{"formula": "single Bi_ad on bare, dimerized Si(100) (buckled, p(2×2))", "case": "no chemical reaction with the support", "xc": "r2SCAN+rVV10", "remark": "this method missed its lab check", "binding energy against the free atom (positive if bound) [eV]": 2.73}
{"formula": "single Sb_ad on bare, dimerized Ge(100) (buckled, p(2×2))", "case": "no chemical reaction with the support", "xc": "HSE06+D3(BJ)//r2SCAN+rVV10", "remark": "the same calculation in r2SCAN+rVV10 missed its lab check; may include a change of the surface itself; the intact adatom is only metastable", "binding energy against the free atom (positive if bound) [eV]": 2.69}
{"formula": "single Sn adatom on a free monolayer of MoS2, with one top S in 16 missing", "case": "no chemical reaction with the support", "xc": "HSE06+D3(BJ)//r2SCAN+rVV10", "remark": "the same calculation in r2SCAN+rVV10 missed its lab check", "binding energy against the free atom (positive if bound) [eV]": 3.99}
{"formula": "single Co adatom on α-cristobalite SiO2(101) with 2.4 OSiMe3 and 2.4 OH per nm²", "case": "no chemical reaction with the support", "xc": "rev-vdW-DF2", "remark": "the same calculation in r2SCAN+rVV10 missed its lab check; may include a change of the surface itself; an atom lies within the surface", "binding energy against the free atom (positive if bound) [eV]": 0.58}
{"formula": "single Pd adatom on β-Si3N4(10-10) with 4.5 NH2 and 4.5 NH per nm²", "case": "no chemical reaction with the support", "xc": "r2SCAN+rVV10", "remark": "this method missed its lab check; may include a change of the surface itself", "binding energy against the free atom (positive if bound) [eV]": 1.88}
{"formula": "single Sb adatom on uncoated ZrN(100)", "case": "no chemical reaction with the support", "xc": "DFT-PBEsol", "remark": "the same calculation in r2SCAN+rVV10 missed its lab check", "binding energy against the free atom (positive if bound) [eV]": 3.51}